Computed values

According to TASK, O interstitial near the o-Hf0.5Zr0.5O2(100)/a-SiO2 interface (on the amorphous SiO2 side of interface 1 at 1.3 Å, 1 O + 1 Si neighbours in the 0 state and 1 Hf + 1 Si in the -2 state) (remark: one site in one model; the same calculation in HSE06 missed its lab check) has an E_t − E_V (0/-2, o-Hf0.5Zr0.5O2) of 1.16 eV.

According to HISS, an O vacancy near the interface of orthorhombic Hf0.5Zr0.5O2(100) on amorphous Al2O3 (5.1 Å into the amorphous Al2O3 from interface 1, at a site bonded to 3 Al) (remark: one site in one model; a metastable level in HSE06; a nearby site is lower; a lower state of another sort isn't counted; a lower structure may be missing; the same calculation in HSE06 missed its lab check) has an E_t − E_V (+2/+1, o-Hf0.5Zr0.5O2) of 5.23 eV.